Crystal; System; Functional; Density of states N(E) averaged over approximately EF ± 0.2 eV [states/eV per atom]
In2O; sheet, two layers, turned 180°, In over In; rev-vdW-DF2; 0.122